- C on O's site with added H near the interface of amorphous Al2O3 on amorphous InGaZn4O7, 0.3 Å into the amorphous Al2O3 from interface 1: TASK (remark: one site in one model; shallow levels aren't counted; the passivant doesn't stay bonded at the defect; a nearby site is lower; a lower state of another sort isn't counted; includes a wider rearrangement of the stack) stable charge with the Fermi level at the VBM of amorphous InGaZn4O7 7 e, stable charge with the Fermi level at the CBM of amorphous InGaZn4O7 -1 e
- O-site N near the a-HfO₂/a-InGaZn₄O₇ interface, 2.7 Å into the amorphous InGaZn4O7 from interface 1: TASK (remark: one site in one model; shallow levels aren't counted; includes a wider rearrangement of the stack; a more oxidized form may be more stable; its depth differs with its charge) stable charge with the Fermi level at the VBM of amorphous InGaZn4O7 5 e